Q: What does ωB97M-V/SMD//B3LYP-D4 give for the Si–Si cleavage step in silicon wet etching by aqueous HF2⁻ with NH4⁺ (cluster model SiHF2-SiH3) (associative route in 1 M pre-associated etchant with 3 extra explicit solvent waters) (remark: this method missed its lab check)?
A: The electronic energy of the third intermediate relative to the separated reactants (with the bond broken and a new group on the center) is -28.6 kJ/mol, the electronic energy of the fourth transition state relative to the separated reactants (2 H transfers) is -24.2 kJ/mol and the electronic energy of the product complex relative to the separated reactants is -193.8 kJ/mol.

Q: What does ωB97M-V/SMD//B3LYP-D4 give for the aqueous cleavage of the Ti-O bond of Ti(OSiH3)2(OH)-OSiH3 (a cluster model of a silicate of Ti) by H2O2 (keeping its O-O bond) (3 further explicit waters, etchant at 1 mol/L, a path on which the metal first binds the new group) (remark: this method missed its lab check; includes the metal's uptake of water; the metal may hold too few waters; forms with a further bridge, which can be much lower, were left out)?
A: The electronic energy of the third intermediate relative to the separated reactants (with the bond whole and a new group other than water on the metal) is -52.4 kJ/mol, the electronic energy of the fourth transition state relative to the separated reactants (H transfer) is -56.5 kJ/mol, the electronic energy of the fourth intermediate relative to the separated reactants (with the bond whole and a new group other than water on the metal) is -78.3 kJ/mol, the electronic energy of the fifth intermediate relative to the separated reactants (with the bond whole and a new group other than water on the metal) is -77.5 kJ/mol, the electronic energy of the fifth transition state relative to the separated reactants (Ti-O breaks) is -71.1 kJ/mol and the electronic energy of the product complex relative to the separated reactants is -81.4 kJ/mol.

Q: What does ωB97M-V/SMD//B3LYP-D4 give for the Si(NH2)F2-N(SiH3)2 + NH4⁺/HF2⁻ reaction in water (Si–N cleavage, silicon nitride cluster model) (associative route in 1 M pre-associated etchant with 3 extra explicit solvent waters) (remark: this method missed its lab check)?
A: The electronic energy of the third intermediate relative to the separated reactants (adduct) is -157.6 kJ/mol, the electronic energy of the fourth transition state relative to the separated reactants (H transfer) is -111.2 kJ/mol, the electronic energy of the fourth intermediate relative to the separated reactants (adduct) is -125.8 kJ/mol, the electronic energy of the fifth transition state relative to the separated reactants (Si-N breaks) is -96.2 kJ/mol and the electronic energy of the product complex relative to the separated reactants is -182.0 kJ/mol.

Q: What does ωB97M-V/SMD//B3LYP-D4 give for the aqueous cleavage of the Si-H bond of SiH(NH2)2-H (a cluster model of hydrogen-rich nitride or polysilazane) by water (associative reaction in pure water with 3 more waters included explicitly) (remark: this method missed its lab check)?
A: The electronic energy of the third intermediate relative to the separated reactants (adduct) is -76.2 kJ/mol, the electronic energy of the fourth transition state relative to the separated reactants (Si-O forms and 2 H transfers) is -18.3 kJ/mol, the electronic energy of the fourth intermediate relative to the separated reactants (adduct) is -94.8 kJ/mol, the electronic energy of the fifth transition state relative to the separated reactants (Si-H breaks) is -16.0 kJ/mol, the electronic energy of the fifth intermediate relative to the separated reactants (with the bond broken and a new group on the center) is -54.1 kJ/mol and the electronic energy of the sixth transition state relative to the separated reactants (H transfer) is -41.3 kJ/mol.

Task: estimate the ωB97M-V/SMD//B3LYP-D4 result for the aqueous cleavage of the Si-N bond of Si(NHSiH3)(NH2)2-NHSiH3 (a cluster model of silicon nitride) by H3PO4 with H3O⁺ (3 further explicit waters, etchant at 1 mol/L, its parts already together, associative path) (remark: this method missed its lab check).
Answer: electronic energy of the third intermediate relative to the separated reactants (adduct) -155.5 kJ/mol, electronic energy of the fourth transition state relative to the separated reactants (Si-N breaks) -124.8 kJ/mol and electronic energy of the product complex relative to the separated reactants -209.0 kJ/mol

Task: estimate the ωB97M-V/SMD//B3LYP-D4 result for the wet-etch step in which aqueous NH2OH, reacting through its O, breaks the Si-O bond of SiF3-OSiH3 (cluster model for SiO2) (3 added explicit waters, c(etchant) = 1 mol/L, along the associative path) (remark: this method missed its lab check).
Answer: electronic energy of the third intermediate relative to the separated reactants (adduct) -88.3 kJ/mol, electronic energy of the fourth transition state relative to the separated reactants (2 H transfers) -54.8 kJ/mol, electronic energy of the fourth intermediate relative to the separated reactants (adduct) -57.5 kJ/mol, electronic energy of the fifth transition state relative to the separated reactants (H transfer) -57.9 kJ/mol, electronic energy of the fifth intermediate relative to the separated reactants (adduct) -68.2 kJ/mol and electronic energy of the sixth transition state relative to the separated reactants (Si-O breaks) -52.9 kJ/mol